[HSE] Ba3InN (Pm-3m): density of states within about 0.4 eV of the Fermi level = 1.004 states/eV per atom, highest zone-centre vibration of the computed cell = 265.9 cm⁻¹
[r²SCAN] chalcopyrite CuTe2Tl, under biaxial strain of -1.5% in the (001) plane, other dimensions fixed: mean distance to the nearest neighbour = 2.634 Å, shortest distance from Te to its first shell of neighbours = 2.551 Å, longest distance from Te to its first shell of neighbours = 2.551 Å